Simulation summary

Crystal, Space group, Case, Method, Energy of the cheapest swap of Co and Zn [eV]
Co2ZnGe, Fm-3m, elements: Co and Zn, DFT-r2SCAN, 1.36